Computed values

formula & space group & method & bulk modulus K [GPa] \\
\hline
trigonal bismuth rhenium oxide (Bi$_{2}$Re$_{3}$O$_{12}$) & P$\bar{3}$m1 & DFT (r2SCAN) & 80 \\